Simulation summary

Compound, Case, Theory, Remark, Result
wurtzite GaN co-doped with Mg (6.25% of cation sites) and W (2.08% of cation sites), "zero stress, one Ga44Mg3WN48 special quasirandom structure (SQS)", r²SCAN+rVV10, -, mean basal-plane Born effective charge of Ga (⊥ c) 2.66 e; average Born effective charge of Ga along the c axis 2.78 e; mean basal-plane Born effective charge of Mg (⊥ c) 1.85 e; average Born effective charge of Mg along the c axis 2.06 e; mean basal-plane Born effective charge of W (⊥ c) 3.35 e; average Born effective charge of W along the c axis 4.40 e
wz-GaN with a cation-site B concentration of 2.08%, "zero stress, one Ga47BN48 special quasirandom structure (SQS)", r²SCAN+rVV10, -, mean basal-plane Born effective charge of Ga (⊥ c) 2.63 e; average Born effective charge of Ga along the c axis 2.76 e; mean basal-plane Born effective charge of B (⊥ c) 2.40 e; average Born effective charge of B along the c axis 2.43 e; mean basal-plane Born effective charge of N (⊥ c) -2.63 e; average Born effective charge of N along the c axis -2.76 e
wurtzite GaN with Gd on 8.33% of the cation sites, "(0001) film at +2% biaxial strain, one quasi-random Ga44Gd4N48 cell", r²SCAN+rVV10, -, mean basal-plane Born effective charge of Ga (⊥ c) 2.69 e; average Born effective charge of Ga along the c axis 2.79 e; mean basal-plane Born effective charge of Gd (⊥ c) 3.14 e; average Born effective charge of Gd along the c axis 3.58 e; mean basal-plane Born effective charge of N (⊥ c) -2.73 e; average Born effective charge of N along the c axis -2.86 e
"monoclinic Hf0.5Zr0.5O2 (P21/c) alloyed with Ga and Ta at 3.12% and 3.12% of the metal sites, respectively", "zero stress, one Hf15Zr15GaTaO64 special quasirandom structure (SQS)", r²SCAN+rVV10, -, average Born effective charge of Ga 3.69 e; average Born effective charge of Hf 5.19 e; average Born effective charge of Zr 5.26 e; average Born effective charge of Ta 6.22 e; average Born effective charge of O -2.60 e
"P21/c Hf0.5Zr0.5O2 with 6.25% of the cations replaced by Ga, charge-balanced by O vacancies at 1.56% site concentration", "in-plane cell vectors of the polar phase's (001) plane scaled by -2% biaxial strain, own orientation of lowest energy, one special quasi-random Hf15Zr15Ga2O63 cell", r²SCAN+rVV10, -, average Born effective charge of Ga 3.50 e; average Born effective charge of Hf 5.15 e; average Born effective charge of Zr 5.24 e; average Born effective charge of O -2.58 e
wurtzite GaN co-doped with Ca (8.33% of cation sites) and Ti (8.33% of cation sites), "(0001) film, biaxial strain ε = -2%, one quasi-random cation arrangement in a Ga40Ca4Ti4N48 cell", r²SCAN+rVV10, -, mean basal-plane Born effective charge of Ga (⊥ c) 2.66 e; average Born effective charge of Ga along the c axis 2.81 e; mean basal-plane Born effective charge of Ca (⊥ c) 2.22 e; average Born effective charge of Ca along the c axis 2.42 e; mean basal-plane Born effective charge of Ti (⊥ c) 3.58 e; average Born effective charge of Ti along the c axis 3.99 e
wurtzite GaN with Mg on 6.25% of the cation sites and compensating vacancies on 2.08% of the N sites, "stress-free, one quasi-random Ga45Mg3N47 cell", r²SCAN+rVV10, -, mean basal-plane Born effective charge of Ga (⊥ c) 2.59 e; average Born effective charge of Ga along the c axis 2.76 e; mean basal-plane Born effective charge of Mg (⊥ c) 1.89 e; average Born effective charge of Mg along the c axis 1.80 e; mean basal-plane Born effective charge of N (⊥ c) -2.60 e; average Born effective charge of N along the c axis -2.76 e
wurtzite GaN with Ca on 25% of the cation sites and Sn on 25% of the cation sites, "stress-free, one quasi-random Ga24Ca12Sn12N48 cell", r²SCAN+rVV10, "the gap is narrow, which makes responses unsure", mean basal-plane Born effective charge of Ga (⊥ c) 2.73 e; average Born effective charge of Ga along the c axis 2.81 e; mean basal-plane Born effective charge of Ca (⊥ c) 2.12 e; average Born effective charge of Ca along the c axis 2.22 e; mean basal-plane Born effective charge of Sn (⊥ c) 3.27 e; average Born effective charge of Sn along the c axis 3.40 e
wurtzite GaN with Sc on 41.7% of the cation sites, "(0001) film at +2% biaxial strain, one quasi-random Ga28Sc20N48 cell", r²SCAN+rVV10, -, mean basal-plane Born effective charge of Ga (⊥ c) 2.77 e; average Born effective charge of Ga along the c axis 2.87 e; mean basal-plane Born effective charge of Sc (⊥ c) 3.03 e; average Born effective charge of Sc along the c axis 3.39 e; mean basal-plane Born effective charge of N (⊥ c) -2.88 e; average Born effective charge of N along the c axis -3.08 e
wurtzite GaN co-doped with Zn (16.7% of cation sites) and Zr (16.7% of cation sites), "(0001) film, biaxial strain ε = 0%, one quasi-random cation arrangement in a Ga32Zn8Zr8N48 cell", r²SCAN+rVV10, -, mean basal-plane Born effective charge of Ga (⊥ c) 2.72 e; average Born effective charge of Ga along the c axis 2.83 e; mean basal-plane Born effective charge of Zn (⊥ c) 1.92 e; average Born effective charge of Zn along the c axis 2.04 e; mean basal-plane Born effective charge of Zr (⊥ c) 3.92 e; average Born effective charge of Zr along the c axis 4.38 e
wurtzite GaN with La on 8.33% of the cation sites, "(0001) film at +1% biaxial strain, one quasi-random Ga44La4N48 cell", r²SCAN+rVV10, -, mean basal-plane Born effective charge of Ga (⊥ c) 2.68 e; average Born effective charge of Ga along the c axis 2.79 e; mean basal-plane Born effective charge of La (⊥ c) 3.87 e; average Born effective charge of La along the c axis 4.02 e; mean basal-plane Born effective charge of N (⊥ c) -2.78 e; average Born effective charge of N along the c axis -2.89 e
wurtzite GaN co-doped with Sr (25% of cation sites) and Hf (25% of cation sites), "zero stress, one Ga24Sr12Hf12N48 special quasirandom structure (SQS)", r²SCAN+rVV10, -, mean basal-plane Born effective charge of Ga (⊥ c) 2.78 e; average Born effective charge of Ga along the c axis 2.86 e; mean basal-plane Born effective charge of Sr (⊥ c) 2.33 e; average Born effective charge of Sr along the c axis 2.39 e; mean basal-plane Born effective charge of Hf (⊥ c) 3.47 e; average Born effective charge of Hf along the c axis 3.64 e
wz-Ga0.75Sc0.25N with a cation-site Lu concentration of 2.08%, "zero stress, one Ga35Sc12LuN48 special quasirandom structure (SQS)", r²SCAN+rVV10, -, mean basal-plane Born effective charge of Ga (⊥ c) 2.70 e; average Born effective charge of Ga along the c axis 2.79 e; mean basal-plane Born effective charge of Sc (⊥ c) 3.02 e; average Born effective charge of Sc along the c axis 3.31 e; mean basal-plane Born effective charge of Lu (⊥ c) 2.84 e; average Born effective charge of Lu along the c axis 3.10 e
monoclinic (P21/c) Hf0.5Zr0.5O2 with Ga on 12.5% of the cation sites and compensating vacancies on 3.12% of the O sites, "clamped to the polar phase's (111) plane at +2% biaxial strain, in its own lowest orientation, one quasi-random Hf14Zr14Ga4O62 cell", r²SCAN+rVV10, -, average Born effective charge of Ga 3.47 e; average Born effective charge of Hf 5.12 e; average Born effective charge of Zr 5.18 e; average Born effective charge of O -2.55 e
"polar orthorhombic (Pca21) Hf0.5Zr0.5O2 with Ga on 6.25% of the cation sites, Sc on 6.25% of the cation sites and compensating vacancies on 3.12% of the O sites", "stress-free, one quasi-random Hf14Zr14Ga2Sc2O62 cell", r²SCAN+rVV10, a more distorted form of the stress-free polar phase is lower, average Born effective charge of Ga 3.48 e; average Born effective charge of Hf 5.17 e; average Born effective charge of Zr 5.26 e; average Born effective charge of Sc 3.94 e; average Born effective charge of O -2.60 e
wurtzite GaN co-doped with Mg (16.7% of cation sites) and Si (16.7% of cation sites), "(0001) film, biaxial strain ε = +2%, one quasi-random cation arrangement in a Ga32Mg8Si8N48 cell", r²SCAN+rVV10, -, mean basal-plane Born effective charge of Ga (⊥ c) 2.66 e; average Born effective charge of Ga along the c axis 2.77 e; mean basal-plane Born effective charge of Mg (⊥ c) 1.88 e; average Born effective charge of Mg along the c axis 2.02 e; mean basal-plane Born effective charge of Si (⊥ c) 3.16 e; average Born effective charge of Si along the c axis 3.21 e
wz-Ga0.75Sc0.25N with a cation-site Gd concentration of 2.08%, "zero stress, one Ga35Sc12GdN48 special quasirandom structure (SQS)", r²SCAN+rVV10, -, mean basal-plane Born effective charge of Ga (⊥ c) 2.70 e; average Born effective charge of Ga along the c axis 2.79 e; mean basal-plane Born effective charge of Sc (⊥ c) 3.03 e; average Born effective charge of Sc along the c axis 3.31 e; mean basal-plane Born effective charge of Gd (⊥ c) 3.19 e; average Born effective charge of Gd along the c axis 3.44 e
wurtzite GaN with Zn on 16.7% of the cation sites and Sn on 16.7% of the cation sites, "stress-free, one quasi-random Ga32Zn8Sn8N48 cell", r²SCAN+rVV10, -, mean basal-plane Born effective charge of Ga (⊥ c) 2.68 e; average Born effective charge of Ga along the c axis 2.80 e; mean basal-plane Born effective charge of Zn (⊥ c) 1.96 e; average Born effective charge of Zn along the c axis 2.08 e; mean basal-plane Born effective charge of Sn (⊥ c) 3.28 e; average Born effective charge of Sn along the c axis 3.53 e
"w-GaN:(Mg,O) with Mg substituting 8.33% of cations and O substituting 8.33% of anions", "zero stress, one Ga44Mg4N44O4 special quasirandom structure (SQS)", r²SCAN+rVV10, -, mean basal-plane Born effective charge of Ga (⊥ c) 2.63 e; average Born effective charge of Ga along the c axis 2.75 e; mean basal-plane Born effective charge of Mg (⊥ c) 1.95 e; average Born effective charge of Mg along the c axis 2.03 e; mean basal-plane Born effective charge of N (⊥ c) -2.58 e; average Born effective charge of N along the c axis -2.70 e
wz-GaN with a cation-site Y concentration of 16.7%, "(0001) film, biaxial strain ε = +3%, one quasi-random cation arrangement in a Ga40Y8N48 cell", r²SCAN+rVV10, -, mean basal-plane Born effective charge of Ga (⊥ c) 2.72 e; average Born effective charge of Ga along the c axis 2.78 e; mean basal-plane Born effective charge of Y (⊥ c) 3.14 e; average Born effective charge of Y along the c axis 3.61 e; mean basal-plane Born effective charge of N (⊥ c) -2.79 e; average Born effective charge of N along the c axis -2.92 e
wz-GaN with a cation-site Y concentration of 8.33%, "(0001) film, biaxial strain ε = 0%, one quasi-random cation arrangement in a Ga44Y4N48 cell", r²SCAN+rVV10, -, mean basal-plane Born effective charge of Ga (⊥ c) 2.65 e; average Born effective charge of Ga along the c axis 2.78 e; mean basal-plane Born effective charge of Y (⊥ c) 3.21 e; average Born effective charge of Y along the c axis 3.47 e; mean basal-plane Born effective charge of N (⊥ c) -2.70 e; average Born effective charge of N along the c axis -2.83 e
wz-GaN, "(0001) film, εxx = εyy = -1%", r²SCAN+rVV10, -, mean basal-plane Born effective charge of Ga (⊥ c) 2.62 e; average Born effective charge of Ga along the c axis 2.76 e; mean basal-plane Born effective charge of N (⊥ c) -2.62 e; average Born effective charge of N along the c axis -2.76 e
"P21/c ZrO2 with 12.5% of the cations replaced by Ga, charge-balanced by O vacancies at 3.12% site concentration", "in-plane cell vectors of the polar phase's (001) plane scaled by +2% biaxial strain, own orientation of lowest energy, one special quasi-random Zr28Ga4O62 cell", r²SCAN+rVV10, -, average Born effective charge of Ga 3.57 e; average Born effective charge of Zr 5.23 e; average Born effective charge of O -2.59 e
wurtzite GaN co-doped with Zn (16.7% of cation sites) and Ta (8.33% of cation sites), "zero stress, one Ga36Zn8Ta4N48 special quasirandom structure (SQS)", r²SCAN+rVV10, -, mean basal-plane Born effective charge of Ga (⊥ c) 2.71 e; average Born effective charge of Ga along the c axis 2.82 e; mean basal-plane Born effective charge of Zn (⊥ c) 1.91 e; average Born effective charge of Zn along the c axis 2.09 e; mean basal-plane Born effective charge of Ta (⊥ c) 3.69 e; average Born effective charge of Ta along the c axis 4.24 e